Computed values

We ran r²SCAN+rVV10 on CsBCl3 (space group Pnnm, orthorhombic) and found that its hole mass (along a) is 2.3 m_e and its hole mass (along c) is 44 m_e.
When LaZnAsO (space group R-3m, rhombohedral) is calculated with r²SCAN, the hole mass (in the ab plane) is 0.38 m_e and the hole mass (along c) is 4.4 m_e.
When Rb3TlTe4 (space group Immm, orthorhombic) is calculated with r²SCAN+rVV10, the hole mass (along b) is 0.84 m_e, the hole mass (along a) is 2.1 m_e and the hole mass (along c) is 7.0 m_e.
We ran r²SCAN+U on NdDyCr2O8 (space group F222) and found that its hole mass (along a) is 3.6 m_e, its hole mass (along b) is 15 m_e and its hole mass (along c) is 16 m_e.
We ran r²SCAN+rVV10 on RaSn3S4 (space group Pm, monoclinic) and found that its hole mass (at 6° from a) is 0.37 m_e, its hole mass (along b) is 0.39 m_e and its hole mass (at 6° from the normal to the ab plane) is 3.6 m_e.
We ran r²SCAN+rVV10 on Ta2W2O11 (space group R-3m, rhombohedral) and found that its hole mass (in the ab plane) is 2.7 m_e and its hole mass (along c) is 13 m_e.
We ran r²SCAN+rVV10 on RbErCdBr6 (space group P-31c, trigonal) and found that its hole mass (in the ab plane) is 4.7 m_e and its hole mass (along c) is 29 m_e.
We ran r²SCAN on Zn2InGaO5 (space group Cm) and found that its hole mass (along a) is 27 m_e and its hole mass (along b) is 38 m_e.